Computed values

amorphous silicon-carbon-hydrogen (55 at.% Si, 35 at.% C and 10 at.% H, density 2.130 g/cm³) by r2SCAN+rVV10 (remark: a learned potential made the glass; this method failed its lab check; its conductivities tend to be low) => Allen–Feldman (AF) thermal conductivity at room temperature 0.705 W/(m K), D_th at room temperature 0.425 mm²/s
a-Al0.63Zr0.27Hf0.1O1.69 by r2SCAN+rVV10 (remark: a learned potential made the glass; this method failed its lab check; its conductivities tend to be low) => Allen–Feldman (AF) thermal conductivity at room temperature 1.12 W/(m K), D_th at room temperature 0.443 mm²/s
a-B0.61C0.21N0.18 (density 2.033 g/cm³) by r2SCAN+rVV10 (remark: a learned potential made the glass; this method failed its lab check; its conductivities tend to be low) => Allen–Feldman (AF) thermal conductivity at room temperature 1.44 W/(m K), D_th at room temperature 0.719 mm²/s
a-Ta0.54Ge0.26Ti0.2O2.27 by r2SCAN+rVV10 (remark: a learned potential made the glass; this method failed its lab check; its conductivities tend to be low) => Allen–Feldman (AF) thermal conductivity at room temperature 0.702 W/(m K), D_th at room temperature 0.316 mm²/s
amorphous Zn49Ga25Zr20In6 oxide by r2SCAN+rVV10 (remark: a learned potential made the glass; this method failed its lab check; its conductivities tend to be low) => Allen–Feldman (AF) thermal conductivity at room temperature 0.838 W/(m K), D_th at room temperature 0.325 mm²/s
a-Te0.71As0.29 by r2SCAN+rVV10 (remark: a learned potential made the glass; this method failed its lab check; its conductivities tend to be low) => Allen–Feldman (AF) thermal conductivity at room temperature 0.132 W/(m K), D_th at room temperature 0.112 mm²/s
amorphous Zn57In43 oxide by r2SCAN+rVV10 (remark: a learned potential made the glass; this method failed its lab check; its conductivities tend to be low) => Allen–Feldman (AF) thermal conductivity at room temperature 0.783 W/(m K), D_th at room temperature 0.298 mm²/s
amorphous Al38Si28Sr20Hf14 oxynitride with 22% N by r2SCAN+rVV10 (remark: a learned potential made the glass; this method failed its lab check; its conductivities tend to be low) => Allen–Feldman (AF) thermal conductivity at room temperature 0.740 W/(m K), D_th at room temperature 0.359 mm²/s
amorphous In58Ge23Mg19 oxide by r2SCAN+rVV10 (remark: a learned potential made the glass; this method failed its lab check; its conductivities tend to be low) => Allen–Feldman (AF) thermal conductivity at room temperature 0.739 W/(m K), D_th at room temperature 0.301 mm²/s
a-Ge0.35S0.35As0.3 by r2SCAN+rVV10 (remark: a learned potential made the glass; this method failed its lab check; its conductivities tend to be low) => Allen–Feldman (AF) thermal conductivity at room temperature 0.226 W/(m K), D_th at room temperature 0.146 mm²/s
amorphous Hf78La22 oxynitride with 44% N by r2SCAN+rVV10 (remark: a learned potential made the glass; this method failed its lab check; its conductivities tend to be low) => Allen–Feldman (AF) thermal conductivity at room temperature 0.754 W/(m K), D_th at room temperature 0.331 mm²/s
amorphous aluminum calcium oxynitride (Ca/(Al+Ca) = 0.2, N/(N+O) = 0.05) by r2SCAN+rVV10 (remark: a learned potential made the glass; this method failed its lab check; its conductivities tend to be low) => Allen–Feldman (AF) thermal conductivity at room temperature 1.26 W/(m K), D_th at room temperature 0.543 mm²/s
amorphous silicon strontium oxynitride (Sr/(Si+Sr) = 0.13, N/(N+O) = 0.67) by r2SCAN+rVV10 (remark: a learned potential made the glass; this method failed its lab check; its conductivities tend to be low) => Allen–Feldman (AF) thermal conductivity at room temperature 0.984 W/(m K), D_th at room temperature 0.507 mm²/s
a-Se0.41As0.3Ge0.29 by r2SCAN+rVV10 (remark: a learned potential made the glass; this method failed its lab check; its conductivities tend to be low) => Allen–Feldman (AF) thermal conductivity at room temperature 0.171 W/(m K), D_th at room temperature 0.120 mm²/s
a-Ta0.75Ti0.15Ba0.1O2.27 by r2SCAN+rVV10 (remark: a learned potential made the glass; this method failed its lab check; its conductivities tend to be low) => Allen–Feldman (AF) thermal conductivity at room temperature 0.670 W/(m K), D_th at room temperature 0.306 mm²/s
a-Te0.56Ge0.37Se0.07 by r2SCAN+rVV10 (remark: a learned potential made the glass; this method failed its lab check; its conductivities tend to be low) => Allen–Feldman (AF) thermal conductivity at room temperature 0.138 W/(m K), D_th at room temperature 0.112 mm²/s